Formula, Symmetry, Method, Spin splitting ΔE_VB [meV], Valence-band spin-splitting constant [eV Å], Conduction-band spin splitting [meV], Spin-splitting parameter α of the conduction band [eV Å]
CsLiThS3, Cmcm, r²SCAN with spin–orbit coupling, 0.00, 0.00, 0.00, 0.00